Relaxed structures from a DFT study of the gas-phase protolysis W(CH3O)3Cl2 + CH3OH → W(CH3O)4Cl + HCl

They can include metastable forms and fragments. Learned potentials proposed many of the starting structures.

A free molecule (4 C, 1 Cl, 12 H, 4 O and 1 W atoms, doublet), relaxed in ωB97X-D3(BJ):
22
pbc="F F F"
W 0.182 0.305 -0.179
C 2.634 -1.337 -1.093
H 2.939 -2.123 -0.384
H 3.259 -0.443 -0.947
H 2.749 -1.713 -2.121
O 1.273 -1.016 -0.878
C -1.872 1.428 -2.001
H -1.984 0.49 -2.565
H -2.664 1.475 -1.239
H -1.973 2.284 -2.687
O -0.584 1.51 -1.398
C -1.591 -1.922 0.515
H -1.565 -1.633 1.581
H -0.815 -2.688 0.335
H -2.577 -2.36 0.288
O -1.375 -0.796 -0.307
C 0.406 1.392 2.663
H 0.47 2.459 2.4
H -0.21 1.268 3.567
H 1.422 1.016 2.852
O -0.208 0.666 1.609
Cl 2.083 1.737 -0.009

The reactants' complex (4 C, 2 Cl, 13 H, 4 O and 1 W atoms, doublet), relaxed in ωB97X-D3(BJ):
24
pbc="F F F"
W 0.446 -0.533 0.372
C -1.577 1.182 2.042
H -2.077 0.605 2.836
H -1.315 2.177 2.437
H -2.262 1.289 1.185
O -0.418 0.506 1.639
C 1.312 -0.775 -2.571
H 1.867 -1.571 -3.091
H 1.835 0.186 -2.704
H 0.295 -0.694 -2.989
O 1.227 -1.089 -1.206
C -1.128 -3.063 0.504
H -1.005 -3.271 -0.571
H -2.111 -2.588 0.657
H -1.089 -4.011 1.064
O -0.084 -2.228 0.972
Cl 2.474 -0.548 1.586
Cl -1.521 -0.165 -0.957
C 0.569 2.679 -0.275
H 1.113 3.461 -0.825
H -0.39 2.473 -0.767
H 0.391 2.995 0.763
O 1.317 1.455 -0.313
H 2.13 1.528 0.213

The reactants' complex (4 C, 2 Cl, 13 H, 4 O and 1 W atoms, doublet), relaxed in ωB97X-D3(BJ):
24
pbc="F F F"
W 0.514 -0.596 0.088
C -0.566 0.907 2.617
H -0.089 1.822 3.007
H -1.513 1.165 2.115
H -0.777 0.23 3.46
O 0.291 0.269 1.711
C 0.155 -0.423 -2.963
H 0.399 -1.148 -3.755
H 0.663 0.533 -3.17
H -0.934 -0.254 -2.933
O 0.578 -0.932 -1.726
C -1.087 -3.07 0.559
H -1.443 -3.121 -0.483
H -1.869 -2.594 1.171
H -0.903 -4.091 0.93
O 0.127 -2.346 0.637
Cl 2.846 -0.833 0.391
Cl -1.779 0.007 -0.302
C 0.625 2.674 -0.15
H -0.462 2.565 -0.253
H 0.882 2.838 0.906
H 0.978 3.516 -0.764
O 1.204 1.452 -0.63
H 2.16 1.43 -0.462
